When a neutral vanadium vacancy (Vac_V) (site 1 of 2) in tetragonal V₃W₅ (P4/mmm, tetragonal) (calculated in a cell of 32 atoms) is calculated with hybrid DFT (HSE06), the DOS near EF (about ±0.4 eV) is 0.554 states/eV per atom.

We ran hybrid DFT (HSE06) on strontium-site lanthanum (La_Sr) (4-fold site) in tetragonal Sr₅Ge₃ (I4/mcm, tetragonal) (dopant: La, 5%) (remark: doubtful: the average over energy may be far from the value at the Fermi level itself, and can even change the other way) and found that its DOS near EF (about ±0.4 eV) is 0.221 states/eV per atom.

We ran DFT-PBEsol on a neutral boron self-interstitial (Bᵢ) in orthorhombic Ni₂B (Pnma, orthorhombic) (calculated in a cell of 24 atoms) and found that its DOS near EF (about ±0.4 eV) is 0.478 states/eV per atom.

We ran HSE03 on Cd substituting for Ga in YPdGa2 (Cmcm) (1 in 16) and found that its DOS near EF (about ±0.4 eV) is 0.386 states/eV per atom.

We ran DFT (LDA) on a neutral lanthanum vacancy (V_La) (13-fold site) in trigonal La₉Co₂Sn₃ (P3̄m1, trigonal) (calculated in a cell of 28 atoms) and found that its DOS near EF (about ±0.4 eV) is 0.880 states/eV per atom.

We ran optB88-vdW on a neutral aluminum-on-niobium antisite defect (Al_Nb) (site 4 of 5) in orthorhombic TiNb₁₂Al₃ (Pmmm, orthorhombic) (calculated in a cell of 32 atoms) and found that its DOS near EF (about ±0.4 eV) is 1.040 states/eV per atom.

When tetragonal Ti₂PdIn (P4/mmm, tetragonal) is calculated with DFT-PBEsol, the DOS near EF (about ±0.4 eV) is 1.153 states/eV per atom.

We ran HSE12s on nitrogen-site carbon (C_N) (site 4 of 5) in monoclinic In₃Ga₃N₅As (Cm, monoclinic) (1-in-15 replacement) and found that its DOS near EF (about ±0.4 eV) is 0.030 states/eV per atom.

When oxygen-site selenium (Se_O) in monoclinic MgSc₂ZrO (P2/m, monoclinic) (1-in-6 replacement) is calculated with DFT (r2SCAN), the DOS near EF (about ±0.4 eV) is 0.645 states/eV per atom.

We ran BLYP on a neutral antimony-on-tin antisite defect (Sb_Sn) in orthorhombic MnSn₂SbO₈ (Cmmm, orthorhombic) (calculated in a cell of 24 atoms) and found that its DOS near EF (about ±0.4 eV) is 0.143 states/eV per atom, its spin polarization near the Fermi level is 85.89 %, its total spin moment ms of the cell is 8.818 μ_B and its maximum local spin moment is 3.964 μ_B.

We ran DFT (r2SCAN) on a neutral Hf vacancy (next to 6 N) in Hf2Nb4CN5 (P3m1) (48-atom cell) and found that its DOS near EF (about ±0.4 eV) is 0.235 states/eV per atom.

When orthorhombic Y₂Ir₄RhB₄ (Fmmm, orthorhombic) is calculated with DFT (r2SCAN) (remark: doubtful: the average over energy may be far from the value at the Fermi level itself, and can even change the other way), the DOS near EF (about ±0.4 eV) is 0.252 states/eV per atom.

When PtNi2Al3 (P-3m1) is calculated with HISS, the DOS near EF (about ±0.4 eV) is 0.277 states/eV per atom.

We ran HSE12 on carbon-site arsenic (As_C) (4-fold site) in orthorhombic GeSi₃C₃Sn (Amm2, orthorhombic) (1-in-12 replacement) and found that its DOS near EF (about ±0.4 eV) is 0.066 states/eV per atom.

When Cd substituting for Sn in Y3RhPd2Sn3 (P31m) (1 in 9) is calculated with r2SCAN+SOC, the DOS near EF (about ±0.4 eV) is 0.440 states/eV per atom.

When orthorhombic Nb₄CoNi₅Al₂ (Amm2, orthorhombic) is calculated with DFT-PBEsol, the DOS near EF (about ±0.4 eV) is 1.219 states/eV per atom and the largest normal-mode wavenumber at the simulation cell's Brillouin-zone center is 436.1 cm-1.

When monoclinic ordered Pb₄Se₁.₅S₁.₅ (C2/m, monoclinic) is calculated with DFT (LDA), the DOS near EF (about ±0.4 eV) is 0.356 states/eV per atom.

We ran DFT (r2SCAN) on La2Y2Hf3 (Amm2) and found that its DOS near EF (about ±0.4 eV) is 1.338 states/eV per atom and its formation energy referenced to the I4/mmm phases of Y₄Hf₃ and La₄Hf₃ is 19.04 meV per atom.

We ran r2SCAN+rVV10 on the neutral lithium interstitial (Liᵢ) in monoclinic Mn₃TeO₈ (P2, monoclinic) (calculated in a cell of 24 atoms) and found that its DOS near EF (about ±0.4 eV) is 0.180 states/eV per atom, its spin polarization near the Fermi level is 98.35 %, its total spin moment ms of the cell is 23 μ_B and its maximum local spin moment is 3.472 μ_B.

When cobalt-site silver (Ag_Co) in C15 NbCo₂ (Fd3̄m, cubic) (1-in-16 replacement) is calculated with DFT (LDA), the DOS near EF (about ±0.4 eV) is 1.517 states/eV per atom.

We ran DFT-PBEsol on a neutral tantalum vacancy (V_Ta) in tetragonal Ta₄CoSi (I422, tetragonal) (calculated in a cell of 24 atoms) and found that its DOS near EF (about ±0.4 eV) is 0.879 states/eV per atom.

When palladium-site copper (Cu_Pd) in rhombohedral PtPd₃Al₃Ge (R3, rhombohedral) (1-in-12 replacement) is calculated with DFT (r2SCAN), the DOS near EF (about ±0.4 eV) is 0.275 states/eV per atom.

When Cd substituting for Al (next to 8 Al, 2 Cu and 2 Ti) in TiAgCuAl9 (P4mm) (1 in 36) is calculated with HSE12s, the DOS near EF (about ±0.4 eV) is 0.321 states/eV per atom.

We ran DFT (r2SCAN) on the neutral carbon interstitial (Cᵢ) in tetragonal Ti₃RhZn₂ (P4mm, tetragonal) (calculated in a cell of 24 atoms) and found that its DOS near EF (about ±0.4 eV) is 0.718 states/eV per atom.

We ran SOGGA on rhodium-site iron (Fe_Rh) (next to 8 Rh and 4 Ru) in tetragonal Ru₄Rh₅ (I4/mmm, tetragonal) (1-in-15 replacement) and found that its DOS near EF (about ±0.4 eV) is 1.050 states/eV per atom and its spin polarization near the Fermi level is -2.90 %.

We ran hybrid DFT (HSE06) on a neutral gold self-interstitial (Auᵢ) in tetragonal Ba₂Au₃Sn₄As (P4̄m2, tetragonal) (calculated in a cell of 30 atoms) and found that its DOS near EF (about ±0.4 eV) is 0.301 states/eV per atom.

We ran DFT (r2SCAN) on Ni substituting for Al in Ti4AlC3 (P63/mmc) (16.7% Ni) and found that its DOS near EF (about ±0.4 eV) is 0.328 states/eV per atom.

When a neutral Zn vacancy (site 3 of 3) in La2Zn4SnGe3 (P-4m2) (30-atom cell) is calculated with r2SCAN+D3(BJ)-ATM+SOC, the DOS near EF (about ±0.4 eV) is 0.267 states/eV per atom.

We ran AM05 on Mg2Ti3In (Amm2) and found that its DOS near EF (about ±0.4 eV) is 1.083 states/eV per atom.

We ran DFT (r2SCAN) on a neutral Al-on-La antisite in LaY2AlC (P4/mmm) (40-atom cell) and found that its DOS near EF (about ±0.4 eV) is 0.447 states/eV per atom.

When orthorhombic ScZnSn (Pnma, orthorhombic) is calculated with r2SCAN+D3(BJ)-ATM, the DOS near EF (about ±0.4 eV) is 0.490 states/eV per atom.

We ran HSE03 on rocksalt NbC (Fm3̄m, cubic) and found that its DOS near EF (about ±0.4 eV) is 0.330 states/eV per atom.